Task: estimate the r2SCAN+rVV10 result for CdTe2Tl2 [P2_1/c, No. 14].
Answer: mass density 7.80 g/cm3, energy above the lowest-energy combination of other phases 27 meV per atom and cohesion energy 2.59 eV/atom

Task: estimate the DFT-r2SCAN result for Ag3Au3In [P63/m].
Answer: mass density 13.64 g/cm3, cohesion energy 3.12 eV/atom and D(E_F) 0.25 per eV per atom

Task: estimate the r2SCAN+rVV10 result for CdMg3S4 [Cmmm, No. 65].
Answer: mass density 3.58 g/cm3, energy above the lowest-energy combination of other phases 28 meV per atom and cohesion energy 3.83 eV/atom

Q: What does DFT-r2SCAN give for CrMg16O24Sr7 [Cm, No. 8]?
A: The mass density is 4.09 g/cm3, the energy above the lowest-energy combination of other phases is 117 meV per atom and the cohesion energy is 5.15 eV/atom.